crystal, symmetry, system, method, mean phonon thermal conductivity κ_ph for 50 nm grains at 300 K from the Boltzmann transport equation with r2SCAN force constants and an altered mass for one atomic species [W m⁻¹ K⁻¹]
spinel Y2CdSe4, "Fd-3m, cubic", "temperature: 300, grain: 50, mass of: Cd, mass: 24.3", "Boltzmann equation in r2SCAN+rVV10, with Cd's mass set to 24.3", 2.03
CuCd2AlTe4, I-42m, "temperature: 300, grain: 50, mass of: Cd, mass: 200.6", "Boltzmann equation in r2SCAN+rVV10, with Cd's mass set to 200.6", 1.41